Calculated properties

| Crystal | Symmetry | Case | Method | Remark | Result |
|---|---|---|---|---|---|
| ZrB2 | P6/mmm | Hf on the Zr site (Hf_Zr) | RPBE on r2SCAN geometries | not checked against measurements; may not be converged with the cell's size | solution energy (against bulk Hf and bulk Zr) 0.05 eV |
| NbAl3 | I4/mmm | La on the Al site (La_Al), lowest-energy inequivalent site, rich limits bounded by the elemental phases or spontaneous vacancy formation, competing compounds not considered | PBEsol on r2SCAN geometries | not checked against measurements | solution energy (Nb-rich, La from bulk La) 2.40 eV; solution energy (Al-rich, La from bulk La) 2.97 eV |
| RhSi | Pnma | Pd on the Si site (Pd_Si), chemical-potential range limited by precipitation of the pure elements or by vacancies forming spontaneously, without other compounds as competing phases | DFT (r2SCAN) | not checked against measurements | solution energy (Rh-rich, Pd from bulk Pd) 1.35 eV; solution energy (Si-rich, Pd from bulk Pd) 3.04 eV |
| Ti5Si3 | P63/mcm | K on Ti's site, the lowest of the inequivalent sites, rich limits set by the pure elements or spontaneous vacancies, ignoring other compounds | PBEsol on r2SCAN geometries | not checked against measurements | solution energy (Ti-rich, K from bulk K) 5.22 eV; solution energy (Si-rich, K from bulk K) 3.88 eV |
| IrO2 | P42/mnm | Ta on Ir's site | PBEsol on r2SCAN geometries | not checked against measurements | solution energy (against bulk Ta and bulk Ir) -5.70 eV |
| an extra Au atom in hydrogenated amorphous silicon carbonitride (SiCN:H) with 39% H | - | charge +1, Fermi level at mid-gap, mean over cells' lowest sites | DFT (r2SCAN) | not checked against measurements; the glass is a bond-switching model | solution energy (against bulk Au) 2.23 eV; solution energy (against a free Au atom) -1.19 eV |
| ScAl | Pm-3m | bound B–vacancy pair, with the vacancy on the Al site,, B adjacent to 8 Sc and 6 Al, including the cost of creating the vacancy, B2H6 as B source with H2 as by-product, elemental reservoir for the removed Al | DFT (r2SCAN) | not checked against measurements | solution energy (without zero-point energy) 1.86 eV; solution energy (with zero-point energy) 1.47 eV |
| W2C | P-31m | Au on the C site (Au_C), most favorable crystallographically distinct site | DFT (r2SCAN) | not checked against measurements | solution energy (against bulk Au and diamond) 6.00 eV |
| ZrN | Fm-3m | Cd on Zr's site, rich limits set by the pure elements or spontaneous vacancies, ignoring other compounds | PBEsol on r2SCAN geometries | not checked against measurements | solution energy (Zr-rich, Cd from bulk Cd) 4.54 eV; solution energy (N-rich, Cd from bulk Cd) 1.57 eV |
| amorphous-phase La2Si2O7 | - | one Ar atom, lowest-energy solute site in one amorphous cell, centred 2.22 Å from the nearest atom of the solute-free host, minimum solute–host separation r(Ar–O) = 2.84 Å | rev-vdW-DF2 on r2SCAN+rVV10 geometries | not checked against measurements; a learned potential made the glass; bonds of the glass change | solution energy (from the free gas, negative if bound) 0.45 eV |
| CuAl2 | I4/mcm | vanadium on the Al site | RPBE on r2SCAN geometries | not checked against measurements | solution energy (against bulk V and bulk Al) 0.62 eV |
| IrSi | Pnma | interstitial Ta | DFT (r2SCAN) | not checked against measurements; it pushes an atom of Ir off its site | solution energy (against bulk Ta) 2.08 eV |